Computed values

RPA@r²SCAN predicts that ZnMgSi₂N₄ (No. 82) has a ZnSiN₂–MgSiN₂ mixing energy (I4̄2d endmembers as reference) of -1.907 meV atom⁻¹.

DFT (LDA) gives Se substituting for S in Sr2SnO2S2 (C2/m) (1 in 8) (remark: doubtful: it includes the strain energy of another functional's geometry) an energy of substitution of 0.41 eV.